First-principles data

A configurationally random alloy of SnTe0.75S0.25 in Pnma, orthorhombic was studied in r2SCAN+rVV10, where its average Sn–S nearest-neighbor distance equals 2.65 Å and its average Sn–Te nearest-neighbor distance equals 2.97 Å.

Within DFT (r2SCAN), a (011) slab of La7GdO12 in I212121, orthorhombic (La4O6 termination above LaO2, from the bulk band edges) is found to have a VBM depth below vacuum of 4.41 eV.

The (010) surface of Cu2ZnGeSe2S2 in Fmm2 (ending in Cu2Se2 over ZnGeS2, from the bulk band edges) was studied in DFT (r2SCAN), where its EA equals 5.03 eV.

Within DFT (r2SCAN), hexagonal lanthanum hydroxide is found to have a ΔHf of -2.09 eV per atom. Measurements on it find a formation enthalpy of -1410 kJ/mol, or -2.0877 eV/atom (298.15 K).

Within r2SCAN+rVV10, a (015) slab of CdZnSe2 in Pnma, orthorhombic (CdSe termination above Se) is found to have an isotropic surface stress f (tensile positive) of 0.5 N/m.

A (100) slab of CaNi5Ge3 in P4/mbm, tetragonal (2 Ni termination above Ni2Ge4 and, on the other side, Ge termination above Ca2Ni4) was studied in DFT (r2SCAN), where its mean surface excess energy per unit area equals 1.53 J/m^2 and its average of the principal surface stresses (mean of both faces, tension positive) equals 1.7 N/m.

Within r2SCAN with HSE06 band edges, an O monovacancy in Li2(OH)I in Pnma, orthorhombic (growth conditions giving the lowest defect formation energy) (remark: further charges may be stable) is found to have an E_f(q = +2, EF = E_VBM) of -0.69 eV and an E_f(q = 0, EF = E_VBM) of 1.82 eV.

AlTi4N3 in P63/mmc was studied in DFT (r2SCAN), where its dNN(Ti–N) equals 2.07 Å and its dNN(Al–Ti) equals 2.82 Å.